Computed values

compound & space group & theory & average nearest-neighbor distance at the 4-coordinate C site [Å] \\
\hline
Sn3Ge7C2 & Cm & r2SCAN & 2.072 \\